Calculated properties

Calculations on Rb2SiF6 [Fm-3m] (+1% uniaxial strain along [111], other dimensions held) with GGA-PBEsol yield a nearest-neighbor distance averaged over all atoms of 1.992 Å, a d_min(Rb–first shell) of 3.002 Å and a maximum distance from Rb to its first-shell neighbors of 3.023 Å. With GGA-PBEsol, we obtain for hcp Ru [P63/mmc] (under +2.25% shear between [0001] and [1-100]) a nearest-neighbor distance averaged over all atoms of 2.605 Å, a d_min(Ru–first shell) of 2.605 Å and a maximum distance from Ru to its first-shell neighbors of 2.691 Å. Calculations on 10H-SiC [P3m1] (+3.6% equibiaxial strain in (0001), other strain components zero) with GGA-PBEsol yield a nearest-neighbor distance averaged over all atoms of 1.906 Å, a d_min(C–first shell) of 1.903 Å and a maximum distance from C to its first-shell neighbors of 1.942 Å. With GGA-PBE, we obtain for a sheet of Sb2Te3 (+0.5% biaxial strain in its plane) a nearest-neighbor distance averaged over all atoms of 3.052 Å, a distance between the outermost atomic planes of 7.366 Å, a d_min(Sb–first shell) of 3.017 Å and a maximum distance from Sb to its first-shell neighbors of 3.190 Å. With GGA-PBE, we obtain for a 2D form of SnHgSeTe a nearest-neighbor distance averaged over all atoms of 2.725 Å, a distance between the outermost atomic planes of 2.942 Å, a lattice parameter along the a axis of 4.434 Å, a unit-cell edge length b of 5.163 Å and a mean bond length between the Hg site and its 3 nearest neighbours of 2.709 Å. Calculations on MoSeTe [P21/m] (+1.6% biaxial strain in the (001) plane, other dimensions held) with PBE+D3(BJ) yield a nearest-neighbor distance averaged over all atoms of 2.614 Å, a d_min(Mo–first shell) of 2.504 Å and a maximum distance from Mo to its first-shell neighbors of 2.851 Å. With GGA-PBEsol, we obtain for AlTaS4 [Cmmm] (+2% uniaxial strain along [100], other dimensions held) a nearest-neighbor distance averaged over all atoms of 2.378 Å, a d_min(S–first shell) of 2.344 Å and a maximum distance from S to its first-shell neighbors of 2.536 Å. With r²SCAN, we obtain for Mo3Al [Immm] (under +1.5% shear between [010] and [001]) a nearest-neighbor distance averaged over all atoms of 2.657 Å, a d_min(Al–first shell) of 2.717 Å and a maximum distance from Al to its first-shell neighbors of 3.177 Å. With r²SCAN, we obtain for MgCdZn2O4 [Pm] (under +3% shear between [100] and [010]) a nearest-neighbor distance averaged over all atoms of 1.993 Å, a d_min(Mg–first shell) of 1.976 Å and a maximum distance from Mg to its first-shell neighbors of 2.007 Å. Calculations on PbPdCo2O4 [P2/m] (under uniaxial strain of +1.5% in the [010] direction, other dimensions fixed) with GGA-PBEsol yield a nearest-neighbor distance averaged over all atoms of 1.973 Å, a d_min(O–first shell) of 1.848 Å and a maximum distance from O to its first-shell neighbors of 2.180 Å. With GGA-PBE, we obtain for Y2Sc2Al3N7 [R-3m] (under +1.8% shear between [1-100] and [0001]) a nearest-neighbor distance averaged over all atoms of 2.193 Å, a d_min(Y–first shell) of 2.338 Å and a maximum distance from Y to its first-shell neighbors of 2.366 Å. Calculations on KBiRu2O6 [Imm2] (-4.5% uniaxial strain along [001], other dimensions held) with r²SCAN yield a nearest-neighbor distance averaged over all atoms of 2.045 Å, a d_min(K–first shell) of 2.425 Å and a maximum distance from K to its first-shell neighbors of 2.597 Å. Calculations on Rb2HgCrF6 [Fm-3m] with GGA-PBE yield a nearest-neighbor distance averaged over all atoms of 2.259 Å. With GGA-PBE, we obtain for Na5LiS6 [Amm2] (-2.25% equibiaxial strain in (001), other strain components zero) a nearest-neighbor distance averaged over all atoms of 2.486 Å, a d_min(Li–first shell) of 2.760 Å and a maximum distance from Li to its first-shell neighbors of 2.777 Å. Calculations on ordered Sn0.5Si0.5O2 [P2] (+2% equibiaxial strain in (001), other strain components zero) with GGA-PBEsol yield a nearest-neighbor distance averaged over all atoms of 1.717 Å, a d_min(O–first shell) of 1.616 Å and a maximum distance from O to its first-shell neighbors of 1.941 Å. Calculations on NiPt [Pm-3m] (in the unit cell of NiHg) with GGA-PBEsol yield a nearest-neighbor distance averaged over all atoms of 2.683 Å and a mean bond length between the Pt site and its 8 nearest neighbours of 2.683 Å. With GGA-PBE, we obtain for Mg2TiO4 [Fd-3m] (on the lattice of Mg2SiO4) a nearest-neighbor distance averaged over all atoms of 1.867 Å and a mean bond length between the Ti site and its 4 nearest neighbours of 1.808 Å. Calculations on a 2D form of BiSbIBr5 (biaxially strained in plane by +1.5%) with GGA-PBE yield a nearest-neighbor distance averaged over all atoms of 2.881 Å, a distance between the outermost atomic planes of 3.524 Å, a d_min(Sb–first shell) of 2.816 Å and a maximum distance from Sb to its first-shell neighbors of 3.059 Å. With PBE+D3(BJ), we obtain for NbW3Se8 [Imm2] (under uniaxial strain of -4.5% in the [001] direction, other dimensions fixed) a nearest-neighbor distance averaged over all atoms of 2.517 Å, a d_min(W–first shell) of 2.508 Å and a maximum distance from W to its first-shell neighbors of 2.540 Å. With r²SCAN, we obtain for Hf3ZrO8 [P1] (+1.5% biaxial strain in the (001) plane, other dimensions held) a nearest-neighbor distance averaged over all atoms of 2.072 Å, a d_min(Hf–first shell) of 2.038 Å and a maximum distance from Hf to its first-shell neighbors of 2.296 Å. With GGA-PBE, we obtain for HfSnSi2O8 [I-4m2] (+3% biaxial strain in the (110) plane, other dimensions held) a nearest-neighbor distance averaged over all atoms of 1.760 Å, a d_min(Sn–first shell) of 2.184 Å and a maximum distance from Sn to its first-shell neighbors of 2.352 Å. With rev-vdW-DF2, we obtain for SnZr2WSe8 [P3m1] (in the unit cell of SnZr2WS8) a nearest-neighbor distance averaged over all atoms of 2.629 Å and a mean bond length between the Se site and its 3 nearest neighbours of 2.630 Å. With r²SCAN, we obtain for Pd2Cu2InSnBi2 [P3m1] (+2.25% shear strain between [1-100] and [0001]) a nearest-neighbor distance averaged over all atoms of 2.677 Å, a d_min(Bi–first shell) of 2.737 Å and a maximum distance from Bi to its first-shell neighbors of 2.853 Å. Calculations on Sc3InGa2N6 [Cm] (+1.5% equibiaxial strain in (001), other strain components zero) with GGA-PBEsol yield a nearest-neighbor distance averaged over all atoms of 2.170 Å, a d_min(Ga–first shell) of 2.112 Å and a maximum distance from Ga to its first-shell neighbors of 2.227 Å. Calculations on LiMnO2 [Fddd] (-2.25% equibiaxial strain in (001), other strain components zero) with GGA-PBEsol yield a nearest-neighbor distance averaged over all atoms of 1.905 Å, a d_min(O–first shell) of 1.880 Å and a maximum distance from O to its first-shell neighbors of 2.311 Å. Calculations on GeSi3C3Sn [Cm] (+2.25% biaxial strain in the (001) plane, other dimensions held) with r²SCAN yield a nearest-neighbor distance averaged over all atoms of 1.997 Å, a d_min(Si–first shell) of 1.896 Å and a maximum distance from Si to its first-shell neighbors of 2.005 Å. With GGA-PBEsol, we obtain for MnFeNi6 [P4/mmm] (-2.25% equibiaxial strain in (110), other strain components zero) a nearest-neighbor distance averaged over all atoms of 2.415 Å, a d_min(Mn–first shell) of 2.417 Å and a maximum distance from Mn to its first-shell neighbors of 2.472 Å. Calculations on Al4GeSiS10 [Pmn21] (+1.6% biaxial strain in the (001) plane, other dimensions held) with GGA-PBE yield a nearest-neighbor distance averaged over all atoms of 2.240 Å, a d_min(Al–first shell) of 2.256 Å and a maximum distance from Al to its first-shell neighbors of 2.650 Å. Calculations on Cd2LaSbO6 [R-3] with GGA-PBEsol yield a nearest-neighbor distance averaged over all atoms of 2.084 Å, a lattice parameter along the a axis of 5.796 Å and a mean bond length between the Cd site and its 9 nearest neighbours of 2.734 Å. Calculations on a 2D form of CaZnCl4 (in the unit cell of CaCdCl4) with GGA-PBE yield a nearest-neighbor distance averaged over all atoms of 2.569 Å, a distance between the outermost atomic planes of 2.663 Å and a mean bond length between the Zn site and its 6 nearest neighbours of 2.569 Å. Calculations on MoTiCr2N4 [P2/m] (in the unit cell of HfTiCr2N4) with GGA-PBEsol yield a nearest-neighbor distance averaged over all atoms of 2.088 Å and a mean bond length between the Mo site and its 6 nearest neighbours of 2.161 Å. Calculations on ScPtSb [F-43m] (on the lattice of ScNiSb) with GGA-PBE yield a nearest-neighbor distance averaged over all atoms of 2.650 Å and a mean bond length between the Pt site and its 8 nearest neighbours of 2.650 Å.